Simulation summary

NbN (#187), carbon trapped by the nitrogen vacancy / RPBE on rescaled r²SCAN geometries (remark: not checked against measurements) / log10 of the vacancies per host atom needed to trap half of the C (100 °C): -100.2 / log10 of the vacancies per host atom needed to trap half of the C (400 °C): -55.4 / log10 of the vacancies per host atom needed to trap half of the C (800 °C): -34.6
WN (Pm-3m), C trapped at a vacancy of W / DFT (r2SCAN) (remark: not checked against measurements) / log10 of the vacancies per host atom needed to trap half of the C (100 °C): -15.4 / log10 of the vacancies per host atom needed to trap half of the C (400 °C): -9.0 / log10 of the vacancies per host atom needed to trap half of the C (800 °C): -6.0